{"formula": "SnPtNi₄", "sg": "P6/mmm, hexagonal", "xc": "r2SCAN", "average interband dielectric loss factor ε″ over the 800–2500 nm band": 42}
{"formula": "Y6SiAs2Te3", "sg": "C2/m", "xc": "r2SCAN+rVV10", "average interband dielectric loss factor ε″ over the 800–2500 nm band": 1.9}